DFT results

When In substituting for Ti (site 1 of 2) in La2Ti2SiO9 (C2/m) (1 in 4) is calculated with r2SCAN, the lattice constant a is 17.17 angstrom, the b-axis length is 5.881 angstrom, the cell parameter along the c axis is 7.634 angstrom, the average distance from the impurity site to the 6 nearest atoms is 2.108 angstrom and the volume change per atom is 2.420 %.